DFT results

According to LC-ωPBE-D3(BJ)/SMD//B3LYP-D4 with no outer waters, the aqueous conversion of [Ce(NO3)(H2O)8]²⁺ (capped square antiprismatic, doublet, ligand bound by 1 O) to [Ce(NO3)(H2O)6]²⁺ (dodecahedral, doublet, ligand bound by 2 O) (balanced by liquid water; ligand, in any protonation state: nitrate) (remark: not checked against measurements) has a ΔG⦵ at 25 °C of -20.5 kJ mol⁻¹.

According to LC-ωPBE-D3(BJ)/SMD//B3LYP-D4 with no outer waters, the aqueous conversion of [Cu(C2H7NO)(OH)(H2O)2]⁺ (square pyramidal, doublet, ligand bound by 1 alcohol OH and 1 amine N, protonated at coordinated alcohol O) to [Cu(C2H6NO)(H2O)2]⁺ (square planar, doublet, ligand bound by 1 alcohol O and 1 amine N) (balanced by liquid water; ligand, in any protonation state: ethanolamine) (remark: not checked against measurements) has a ΔG⦵ at 25 °C of -3.6 kJ mol⁻¹.

At the ωB97M-V/SMD//B3LYP-D4 with no outer waters level, the aqueous conversion of [Fe(HP2O7)(OH)(H2O)3]⁻ (octahedral, sextet, ligand bound by 2 phosphoryl O, protonated at phosphoryl O) to [Fe(H2P2O7)(OH)2(H2O)2]⁻ (octahedral, sextet, ligand bound by 2 phosphoryl O, protonated at phosphoryl O ×2) (balanced by liquid water; ligand, in any protonation state: pyrophosphate) (remark: not checked against measurements) shows a ΔG⦵ at 25 °C of 5.6 kJ mol⁻¹.

According to LC-ωPBE-D3(BJ)/SMD//B3LYP-D4 with no outer waters, the aqueous conversion of [Ca(C5H7O2)(H2O)5]⁺ (pentagonal bipyramidal, singlet, ligand bound by 2 carbonyl O) to [Ca(C5H7O2)(H2O)6]⁺ (dodecahedral, singlet, ligand bound by 2 carbonyl O) (balanced by liquid water; ligand, in any protonation state: acetylacetonate) (remark: not checked against measurements) has a ΔG⦵ at 25 °C of 17.4 kJ mol⁻¹.

According to PBE0-D3(BJ)/SMD//B3LYP-D4 with no outer waters, the aqueous conversion of [Ti(HCO3)(OH)3(H2O)2] (distorted octahedral, singlet, ligand bound by 1 O, protonated at O) to [TiO(HCO3)(OH)(H2O)2] (square pyramidal, singlet, ligand bound by 1 O, protonated at O) (balanced by liquid water; ligand, in any protonation state: carbonate) (remark: not checked against measurements) has a ΔG⦵ at 25 °C of 8.2 kJ mol⁻¹.

At the PBE0-D3(BJ)/SMD//B3LYP-D4 with no outer waters level, the aqueous conversion of [Sc(C2H6O7P2)(H2O)5]⁺ (capped trigonal prismatic, singlet, ligand bound by 2 phosphoryl O, protonated at alcohol O and phosphoryl O ×2) to [Sc(C2H6O7P2)(H2O)6]⁺ (square antiprismatic, singlet, ligand bound by 2 phosphoryl O, protonated at alcohol O and phosphoryl O ×2) (balanced by liquid water; ligand, in any protonation state: 1-hydroxyethane-1,1-diphosphonate) (remark: not checked against measurements) shows a ΔG⦵ at 25 °C of 11.5 kJ mol⁻¹.

According to PBE0-D3(BJ)/SMD//B3LYP-D4 with no outer waters, the aqueous conversion of [VO(C2O4)(OH)(H2O)2] (distorted octahedral, singlet, ligand bound by 2 carboxyl O) to [VO(C2O4)(OH)(H2O)] (trigonal bipyramidal, singlet, ligand bound by 2 carboxyl O) (balanced by liquid water; ligand, in any protonation state: oxalate) (remark: not checked against measurements) has a ΔG⦵ at 25 °C of -4.4 kJ mol⁻¹.

According to ωB97M-V/SMD//B3LYP-D4 with 12 explicit outer waters and a learned potential's vibrations, the aqueous conversion of [Cu(C3H5NO2S)(H2O)]⁻ (trigonal planar, singlet, ligand bound by 1 amine N and 1 thiol S) to [Cu(C3H6NO2S)(OH)]⁻ (linear, singlet, ligand bound by 1 thiol S, protonated at amine N) (balanced by liquid water; ligand, in any protonation state: L-cysteinate) (remark: not checked against measurements; unsure by about 10 kJ/mol) has a ΔG⦵ at 25 °C of 2.0 kJ mol⁻¹.

According to LC-ωPBE-D3(BJ)/SMD//B3LYP-D4 with no outer waters, the aqueous conversion of [Ru(C4H5O6)(H2O)4]²⁺ (octahedral, doublet, ligand bound by 1 alcohol O and 1 carboxyl O, protonated at alcohol O and carboxyl O ×2) to [Ru(C4H5O6)(H2O)4]²⁺ (octahedral, doublet, ligand bound by 1 alcohol OH and 1 carboxyl O, protonated at alcohol O, carboxyl O and coordinated alcohol O) (ligand, in any protonation state: L-tartrate) (remark: not checked against measurements) has a ΔG⦵ at 25 °C of 4.0 kJ mol⁻¹.

According to ωB97M-V/SMD//B3LYP-D4 with no outer waters, the aqueous conversion of [Cu(C6H15NO3)(H2O)]⁺ (roughly tetrahedral, singlet, ligand bound by 2 alcohol OH and 1 amine N, protonated at alcohol O and coordinated alcohol O ×2) to [Cu(C6H15NO3)]⁺ (tetrahedral, singlet, ligand bound by 3 alcohol OH and 1 amine N, protonated at coordinated alcohol O ×3) (balanced by liquid water; ligand, in any protonation state: triethanolamine) (remark: not checked against measurements) has a ΔG⦵ at 25 °C of 13.3 kJ mol⁻¹.

At the ωB97M-V/SMD//B3LYP-D4 with no outer waters level, the aqueous conversion of [In(C2H5O7P2)(OH)(H2O)3]⁻ (octahedral, singlet, ligand bound by 2 phosphoryl O, protonated at alcohol O and phosphoryl O) to [In(C2H6O7P2)(OH)2(H2O)3]⁻ (pentagonal bipyramidal, singlet, ligand bound by 2 phosphoryl O, protonated at alcohol O and phosphoryl O ×2) (balanced by liquid water; ligand, in any protonation state: 1-hydroxyethane-1,1-diphosphonate) (remark: not checked against measurements) shows a ΔG⦵ at 25 °C of 35.3 kJ mol⁻¹.

According to ωB97M-V/SMD//B3LYP-D4 with no outer waters, the aqueous conversion of [Sc(C4H4O6)(H2O)4]⁺ (pentagonal bipyramidal, singlet, ligand bound by 1 alcohol OH and 2 carboxyl O, protonated at alcohol O and coordinated alcohol O) to [Sc(C4H4O6)(H2O)5]⁺ (square antiprismatic, singlet, ligand bound by 1 alcohol OH and 2 carboxyl O, protonated at alcohol O and coordinated alcohol O) (balanced by liquid water; ligand, in any protonation state: L-tartrate) (remark: not checked against measurements) has a ΔG⦵ at 25 °C of 13.6 kJ mol⁻¹.

At the ωB97M-V/SMD//B3LYP-D4 with 12 explicit outer waters and a learned potential's vibrations level, the aqueous conversion of [Fe(C2H8N2)2(H2O)2]³⁺ (octahedral, doublet, ligand bound by 4 amine N) to [Fe(C2H9N2)2(OH)2(H2O)2]³⁺ (octahedral, sextet, ligand bound by 2 amine N, protonated at amine N ×2) (balanced by liquid water; ligand, in any protonation state: ethylenediamine) (remark: not checked against measurements; unsure by about 10 kJ/mol) shows a ΔG⦵ at 25 °C of 26.0 kJ mol⁻¹.

At the r2SCAN-D4/SMD//B3LYP-D4 with no outer waters level, the aqueous conversion of [Bi(C2H3N3)(H2O)7]³⁺ (square antiprismatic, singlet, ligand bound by 1 ring N, protonated at ring N) to [Bi(C2H3N3)(H2O)8]³⁺ (capped square antiprismatic, singlet, ligand bound by 1 ring N, protonated at ring N) (balanced by liquid water; ligand, in any protonation state: 1,2,4-triazole) (remark: not checked against measurements) shows a ΔG⦵ at 25 °C of 13.5 kJ mol⁻¹.

According to PBE0-D3(BJ)/SMD//B3LYP-D4 with no outer waters, the aqueous conversion of [Zn(C7H6N2)(H2O)5]²⁺ (octahedral, singlet, ligand bound by 1 ring N, protonated at ring N) to [Zn(C7H6N2)(H2O)3]²⁺ (tetrahedral, singlet, ligand bound by 1 ring N, protonated at ring N) (balanced by liquid water; ligand, in any protonation state: benzimidazole) (remark: not checked against measurements) has a ΔG⦵ at 25 °C of 10.4 kJ mol⁻¹.

At the r2SCAN-D4/SMD//B3LYP-D4 with no outer waters level, the aqueous conversion of [CoCl5(H2O)]²⁻ (octahedral, singlet) to [CoCl5(H2O)]²⁻ (octahedral, quintet) (remark: not checked against measurements; a closed shell was kept, though an open one is lower; a species may have a lower form) shows a ΔG⦵ at 25 °C of 0.8 kJ mol⁻¹.